DFT results

revPBE gives α-cristobalite GeO2 (remark: doubtful: it includes the strain energy of another functional's geometry) a formation enthalpy of -1.5 eV per atom. Measurements on GeO2 (phase not stated) find a formation enthalpy of -131.7 kcal/mol, or -1.904 eV/atom (298 K).

DFT-PBEsol gives a neutral V_Ge center (site 5 of 5) in monoclinic Ge5Si7 (Cm) (in the silicon-rich limit, using a cell of 36 atoms) an energy of formation of 2.7 eV.

AM05 predicts that a Cu_Li center in hexagonal LiHg3 (P63/mmc) (+1.2% (0001) epitaxial strain, dopant fraction 1/6) (remark: doubtful: it includes the strain energy of another functional's geometry) has a substitution energy E_sub of 1.5 eV.

DFT (r2SCAN) gives a (111) slab of fcc Al (9.3-Å-thick slab) a DOS near EF (about ±0.2 eV) of 0.457 states/eV per atom.

revPBE gives a (010) slab of monoclinic Na2CdSnSe4 (C2/m) (6.0-Å-thick slab) a conduction band minimum below the vacuum level of 3.7 eV.

HSE06@PBE predicts that orthorhombic Sb2Se3 (Pnma) (remark: doubtful: the k-points may have missed a band edge, or a crossing of bands) has a calculated band-gap energy of 1.2 eV. Experimentally, it has a band gap of 1.2 eV (300 K).

DFT-PBEsol gives B2 TiRu a DOS near EF (about ±0.4 eV) of 0.293 states/eV per atom.

DFT (r2SCAN) gives monoclinic ordered Hf0.5Ti0.5Si (P21/m) a DOS near EF (about ±0.4 eV) of 0.331 states/eV per atom.

PBE0 predicts that cubic TiO2 (Fd-3m) has a calculated largest gap near EF of 5.569 eV and a calculated HOMO-LUMO energy gap ΔEHL of 5.569 eV. In the lab, TiO2 (phase not stated) shows a band gap of 3.2 eV (bulk).

DFT (LDA) predicts that cubic YAu4Ag (F-43m) has a DOS near EF (about ±0.4 eV) of 0.478 states/eV per atom.

DFT (r2SCAN) gives V2Fe2BiSb (P-4m2) a volume per atom of 16 Å^3/atom.

DFT (LDA) predicts that an atomically thin sheet of BiSbTe3 has a conduction band minimum below the vacuum level of 4.5 eV.

DFT (r2SCAN) predicts that the (11-20) surface of InGaAsBi (R3m) (8.8 Å film) has a surface formation energy of 0.4 J/m^2.

DFT-PBEsol predicts that a P_Se center in orthorhombic Na4Au2CSe (Amm2) (1 of 4 replaced) (remark: doubtful) has a DOS near EF (about ±0.4 eV) of 0.157 states/eV per atom.

r2SCAN+D4 gives In4TeSeS2 (Cm) a calculated Eg^dir of 1.003 eV.

PBE+D3(BJ) predicts that a neutral V_Si center in rhombohedral ordered Ge1.5Si1.5N4 (R-3m) (28-atom supercell, elemental reference states) (remark: doubtful: it includes the strain energy of another functional's geometry) has an energy of formation of 9.8 eV.

HSE06@PBE predicts that an atomically thin sheet of brucite-type H2ZnO2 (1 layer thick) has a calculated Eg^dir of 4.201 eV.

DFT-PBEsol gives a Sn_Al center in monoclinic ordered MgAl0.5In0.5 (P2/m) (1 of 8 replaced) a lattice parameter along the a axis of 5.138 angstrom, a b of 3.213 angstrom, a unit-cell parameter c of 5.557 angstrom, an average bond length at the dopant site (12 nearest neighbors) of 3.181 angstrom and a relative change in volume per atom of 1.255 %.

r2SCAN+rVV10 predicts that a neutral V_N center (next to 2 B) in orthorhombic GaAlB2N4 (Amm2) (32 atoms per supercell) has a calculated largest gap near EF of 1.987 eV and a calculated HOMO-LUMO energy gap ΔEHL of 0.770 eV.

DFT-PBEsol gives a neutral V_Mn center in triclinic NaMnO2 (P-1) (32 atoms per supercell) a M_tot per cell of 4.999 μ_B and a maximum spin magnetic moment on a single atom of 3.436 μ_B.

DFT-PBEsol predicts that a (100) slab of monoclinic CoNiSi4 (C2/m) (6.2-Å-thick slab) has a work function of 5.1 eV.

revTPSS predicts that a (11-20) slab of trigonal Sn3Se2Te (P-3m1) (8.7-Å-thick slab) (remark: doubtful: it includes the strain energy of another functional's geometry) has a surface formation energy of 0.3 J/m^2.

DFT-PBE predicts that a neutral Cd_Mg center (site 1 of 2) in monoclinic Mg2CdZn3O6 (Cm) (24-atom supercell, elemental reference states) has an energy of formation of 3.5 eV.

optB86b-vdW gives a (110) slab of cubic MnCo (Pm-3m) (4.0-Å-thick slab) (remark: doubtful: it includes the strain energy of another functional's geometry) a surface formation energy of 2.8 J/m^2.